DFT results

hexagonal As4IO6Rb in #191 / HSE / calculated minimum direct energy gap 4.20 eV